Computed values

According to HISS, a (100) slab of BaRuIrGe2 (No. 119) (4.3 Å slab) (remark: doubtful: it includes the strain energy of another functional's geometry) has a surface energy of 1.56 J/m2. According to r2SCAN, a neutral Ni-site vacancy in Y3Ni2Zn (No. 123) (24-atom cell, μ_i = μ_i(pure element)) has a formation energy of 1.04 eV. According to vdW-DF2, inverse spinel copper(II) gallate (No. 74) has a largest spin moment on one atom of 0.603 μB. At the B1WC level, SnGeC2 (No. 38) shows a calculated band gap of 0.77 eV. At the PBEsol level, a (110) slab of UNi2In (No. 225) (4.5 Å slab) shows a work function of 3.22 eV. At the rVV10 level, a sheet of HfSnS4 (Pmc21) (2 layers) (remark: doubtful: the gap is so narrow that the bands may be inverted) shows an electron effective mass of 0.39 m_e. At the PBEsol level, the (100) surface of Ca3Ag2 (P4/mbm) (16.0 Å film) (remark: doubtful) shows a density of states within about 0.2 eV of the Fermi level of 0.669 states/eV per atom. At the LDA level, Mg replacing Si in zirconium silicate (No. 141) (1-in-6 replacement) (remark: doubtful: it includes the strain energy of another functional's geometry) shows a substitution energy of 7.88 eV.